anapaite (Ca$_{2}$Fe(PO$_{4}$)$_{2}$·4H$_{2}$O), (011) surface, CaH termination above 2 O, from the bulk band edges
functional: HSE
ionization potential (IP): 3.96 eV

Ba2CaB6O12 (R-3c), (0001) surface, ending in Ba over B3O6, from the bulk band edges
functional: HSE
ionization potential (IP): 6.58 eV

Zr$_{3}$GeO$_{8}$ (I$\bar{4}$2m), (112) surface, 2 O termination above O, from the bulk band edges
functional: HSE
ionization potential (IP): 9.07 eV

β-tellurium dioxide (Pbca), (001) surface, Te termination above 2 O, from the bulk band edges
functional: r²SCAN+rVV10
ionization potential (IP): 5.35 eV

Ba$_{4}$Si$_{2}$Te$_{5}$Se$_{3}$ (P1), (100) surface, Te (out of TeSe) termination above Ba$_{2}$SiTe$_{2}$, from the bulk band edges
functional: HSE
ionization potential (IP): 5.72 eV

Tm$_{2}$BaS$_{4}$ (Pnma), (001) surface, S termination above BaS, from the bulk band edges
functional: HSE
remark: 4f levels left out
ionization potential (IP): 6.09 eV

SnTiO$_{4}$ (Cmmm), (110) surface, O termination above Ti, from the bulk band edges
functional: r²SCAN
ionization potential (IP): 7.91 eV

TiAgF$_{6}$ (P$\bar{1}$), (001) surface, a half-occupied layer of Ag termination above 2 F, from the bulk band edges
functional: r²SCAN
ionization potential (IP): 9.29 eV

CdTe (cadmium telluride), (100) surface, a half-occupied layer of Cd termination above Te, from the bulk band edges
functional: r²SCAN+rVV10
ionization potential (IP): 5.32 eV
experimental value: CdTe (F-43m): ionisation energy 5.78 eV

Sn2MoO6 (P42/mnm), (101) surface, ending in O over Sn, O, O and Mo, from the bulk band edges
functional: HSE
ionization potential (IP): 5.16 eV

Ga$_{2}$Fe$_{2}$Bi$_{2}$O$_{9}$ (Pbam), (100) surface, Bi termination above GaO, from the bulk band edges
functional: r²SCAN+U
ionization potential (IP): 4.72 eV

Au$_{2}$BaO$_{4}$ (I4$_{1}$/a), (001) surface, a half-occupied layer of Au termination above 2 O, from the bulk band edges
functional: HSE
ionization potential (IP): 6.51 eV

Sc$_{5}$Cu$_{5}$O$_{13}$ (P1), (100) surface, Cu termination above O, from the bulk band edges
functional: r²SCAN
ionization potential (IP): 5.12 eV

TiO(SO$_{4}$) (titanium oxysulfate) (Pnma), (101) surface, O termination above 2 O and S, from the bulk band edges
functional: r²SCAN
ionization potential (IP): 8.99 eV

C$_{4}$H$_{4}$BrCsN$_{2}$O$_{3}$ (P2$_{1}$/c), (100) surface, Br termination above CsO, from the bulk band edges
functional: HSE
ionization potential (IP): 6.58 eV

SnSO$_{4}$ (stannous sulfate) (P$\bar{1}$), (001) surface, O termination above Sn, from the bulk band edges
functional: HSE
ionization potential (IP): 6.13 eV

TiSr$_{3}$O$_{5}$ (I4/mcm), (112) surface, a half-occupied layer of Sr$_{4}$O$_{2}$ termination above 2 O, from the bulk band edges
functional: r²SCAN
ionization potential (IP): 2.92 eV

CaO (quicklime), (210) surface, CaO termination above CaO, from the bulk band edges
functional: r²SCAN
ionization potential (IP): 4.40 eV

gamma-Si3N4 (Fd-3m), (100) surface, ending in half a plane of Si over Si2N4, from the bulk band edges
functional: HSE
ionization potential (IP): 7.57 eV

cubic antiperovskite Mg$_{3}$SbN, (110) surface, a half-occupied layer of Mg termination above MgSbN, from the bulk band edges
functional: r²SCAN
ionization potential (IP): 3.16 eV

Zn$_{2}$MgTe$_{3}$ (Cc), (010) surface, MgZnTe$_{2}$ termination above MgZnTe$_{2}$, from the bulk band edges
functional: r²SCAN+rVV10
ionization potential (IP): 5.59 eV

PbTiO$_{3}$ (PTO) (P2$_{1}$/m), (001) surface, O termination above O and Pb, from the bulk band edges
functional: r²SCAN
ionization potential (IP): 5.48 eV
experimental value: PbTiO3 (P4mm): ionisation energy 6.9 eV (valence band maximum relative to vacuum)

Hf$_{3}$SiO$_{8}$ (I$\bar{4}$2m), (101) surface, O termination above Hf and O, from the bulk band edges
functional: r²SCAN
ionization potential (IP): 6.90 eV

Mn$_{2}$ZnF$_{6}$ (P4$_{2}$/mnm), (001) surface, ZnF$_{2}$ termination above MnF$_{2}$, from the bulk band edges
functional: r²SCAN+U
ionization potential (IP): 6.07 eV

NaFeF$_{3}$ (sodium iron trifluoride) (Cmcm), (011) surface, F termination above F and F, from the bulk band edges
functional: HSE
ionization potential (IP): 6.08 eV

hieratite (potassium fluorosilicate), (331) surface, 2 F termination above KF, from the bulk band edges
functional: r²SCAN
ionization potential (IP): 8.94 eV

AlCuTeO$_{6}$ (P4$_{2}$nm), (101) surface, O termination above Al, from the bulk band edges
functional: HSE
ionization potential (IP): 8.30 eV

Pb$_{4}$Zr$_{3}$TiO$_{12}$ (PZT 75/25) (I4mm), (100) surface, Pb$_{4}$O$_{4}$ termination above Zr$_{3}$TiO$_{8}$, from the bulk band edges
functional: HSE
ionization potential (IP): 5.64 eV

Ca$_{3}$(PO$_{4}$)$_{2}$ (TCP) (R$\bar{3}$m), (01$\bar{1}$2) surface, O termination above Ca, O and P, from the bulk band edges
functional: HSE
ionization potential (IP): 7.87 eV

ThSe2 (Pnma), (011) surface, ending in Se over Se and Th, from the bulk band edges
functional: r²SCAN+rVV10
ionization potential (IP): 5.54 eV

rock-salt BaSe (Fm-3m), (210) surface, ending in BaSe over BaSe, from the bulk band edges
functional: HSE
ionization potential (IP): 4.91 eV
experimental value: BaSe (cubic, Fm-3m): ionisation energy 4.7 eV (298 K, photoelectric threshold)

perovskite bismuth indate (Pna2$_{1}$), (110) surface, a half-occupied layer of Bi termination above a half-occupied layer of O, a half-occupied layer of Bi and 2 O, from the bulk band edges
functional: r²SCAN
ionization potential (IP): 5.65 eV